Au_i in amorphous Ti$_{37}$Al$_{27}$C$_{36}$, inserted into the largest voids, then relaxed, average over sites; RPBE on r2SCAN geometries (remark: not checked against measurements; a learned potential made the glass; an estimate, as the glass settled further at some sites); solution energy with respect to elemental bulk Au -0.26 eV
trigonal Ta$_2$N (ditantalum nitride) in P$\bar{3}$1m, $\mathrm{Bi_{Ta}}$, chemical-potential range limited by precipitation of the pure elements or by vacancies forming spontaneously, without other compounds as competing phases; PBEsol on r2SCAN geometries (remark: not checked against measurements); defect formation energy of dissolved Bi, Ta-rich chemical potentials, bulk Bi reference 5.33 eV; defect formation energy of dissolved Bi, N-rich chemical potentials, bulk Bi reference 3.74 eV
GaN in F-43m, in shear on (111) along [11-2], other stresses relaxed; r2SCAN meta-GGA (remark: this method missed its lab check; another distortion may set in much earlier); τ$_{ideal}$ (true shear stress, first peak) 17.8 GPa; theoretical shear strength normalised by the shear modulus 0.219
NbB2 in P6/mmm, added Ti atom, having taken the site of one B, which it pushed off; r2SCAN meta-GGA; Bader charge on Ti 0.96 e; Ti magnetic moment 0 Bohr magnetons; Ω$_{rel}$ 24.2 Å3; shortest titanium-boron distance 2.00 angstrom
cubic SiC (silicon carbide) in F$\bar{4}$3m, relaxed [100] tensile loading at a fixed hydrostatic pressure of 8 GPa, with the pressurized crystal as the stress and strain reference; r2SCAN meta-GGA; volumetric strain at a tensile strain of 15% 9.2 %; volumetric strain at a tensile strain of 17.5% 11.2 %; volumetric strain at a tensile strain of 20% 13.4 %; volumetric strain at a tensile strain of 22.5% 15.5 %; volumetric strain at a tensile strain of 25% 17.9 %; volumetric strain at a tensile strain of 27.5% 20.5 %
elementary step CH$_3$NH$_2$* → CH$_3$NH* + H* at the Al/Ru-terminated (110) surface of RuAl; RPBE//rev-vdW-DF2 (remark: not checked against measurements); reaction energy at infinite separation of the adsorbed species -0.02 eV
intermediate of the gas-phase ligand exchange Co(Me-amd)2 + Al(CH3)3 → Co(Me-amd)(CH3) + Al(Me-amd)(CH3)2, quartet, with both the old and the new bonds; Me-amd: N,N'-dimethylacetamidinate; ωB97X-D3(BJ); Al-N bond distance (bond that forms during the reaction) 1.91 angstrom; Mayer bond order (MBO) of the Al–N bond created during the reaction 0.71
C at the coincidence interface of Ir(111) with N-terminated TiN(111), substituting for Ir 0.7 Å from the interface plane, one solute atom per 1.02 nm², matched at 16:13 surface cells, rotated by 13.9°, TiN strained by 0.8% and 0.8%; r2SCAN meta-GGA (remark: not checked against measurements; an idealized interface, with no sites tried inside the TiN; the solute relaxes over 1 Å off that site); E$_{seg}$ relative to an interstitial site in bulk Ir (negative if bound) -2.02 eV
Re-doped 2H-MoTe$_2$ (P63/mmc) with 3.12% of Mo sites substituted (4.1×10²⁰ cm⁻³), bulk, neutral dopants in a periodic supercell, pristine r2SCAN+rVV10 lattice constants, C2v site symmetry, SOC neglected; TASK on r2SCAN+rVV10 geometries (remark: not checked against measurements; another form is close in energy, and other methods may prefer it); calculated mean energy of the in-gap dopant band (majority spin, VBM = 0) 0.59 eV; calculated low-energy edge of the spin-majority impurity band (IB) in the forbidden gap, measured from the VB top 0.54 eV; calculated majority-spin in-gap impurity band maximum above the valence band edge 0.65 eV; electron occupancy of the in-gap impurity band in the majority-spin channel 100 %; in-gap IB weight on Re (majority spin, ↑) 26 %; in-gap IB weight on the NN atoms of Re (majority spin, ↑) 10 %
cubic aluminum antimonide, antimony vacancies, 1E20 defects/cc, defect charge +1, free-carrier scattering off; r2SCAN + T-matrix and Boltzmann transport (remark: this method missed its lab check on dopants that give free carriers; the defect's scattering is probably a little low; a lower structure may have been missed; this charge state may not be the stable one); κ$_L$ (300 K, boundary MFP 20 nm) 3.27 W/mK; κ$_L$ (300 K, boundary MFP 100 nm) 5.24 W/mK; κ$_L$ (300 K, boundary MFP 1000 nm) 8.05 W/mK
interstitial O near the interface of amorphous Al2O3 on amorphous InGaZnO4, 1.5 Å into the amorphous InGaZnO4 from interface 2, bonded to 1 In + 2 O at charge +2, bonded to 1 Al + 1 Ga + 1 In + 1 Zn at charge -2, Fermi level at the VBM of amorphous InGaZnO4, against O2 molecules; r2SCAN meta-GGA (remark: one site in one model; includes a wider rearrangement of the stack; not converged with the cell's size; its depth differs with its charge; not checked against measurements); defect formation energy in charge state -2 2.09 eV
methylated silica glass (SiCOH) with equal numbers of methyl groups and Si atoms (simulation cell Si$_{22}$C$_{22}$O$_{33}$H$_{66}$), reaction Si-CH3 + H2S → Si-SH + CH4 of one molecule with one Si-CH3 bond, one 1.84 Å bond taken as representative, with the attacked Si bonded to O at 1.63, 1.63, 1.63 Å and C at 1.84 Å and the leaving C bonded to 3 H and 1 Si at 111°, 111° and 111° to the bond; PBE0-D3(BJ) on r2SCAN+rVV10 geometries (remark: barely checked against measurements; the glass is a bond-switching model; probably about 0.2 eV too low, to judge by coupled cluster on molecules); E$_{TS}$ (vs. free gas + empty glass) 2.39 eV; activation energy relative to the molecule's lowest-energy state next to the bond 2.47 eV